r2SCAN+rVV10 run on α-cristobalite SiO2(101) with 4.9 single silanols per nm², band of the rock of CH3 bonded to Si (the higher in wavenumber of 2 such; 2 modes per cell) at the reacting site after the step O-H* + SiMe3(NEt2) → O-SiMe2(NEt2)* + CH4, 1.6 nm² cell (remark: not checked against measurements; the product may have lower forms) finished: surface-normal component of the infrared intensity per cell = 26 km/mol
HISS run on monoclinic HfO2 (space group P21/c), Mg on Hf's site next to Ti on Hf's site, net spin 0 μB at charge -2 and 1 μB at charge -3 (remark: the pair isn't bound at some charges; such values missed their lab check) finished: vertical emission energy for radiative electron capture at charge state -2 = 0.80 eV, optical ionization energy (vertical) for electron detrapping from charge -3 = 3.16 eV